{"formula": "As4CdPbSnZn", "sg": "I-4", "xc": "PBEsol+D3(BJ)", "remark": "doubtful: it includes the strain energy of another functional's geometry", "ΔE_mix vs. I-4 CdZnSn2As4 and I-4 CdZnPb2As4 [meV per atom]": 2.797}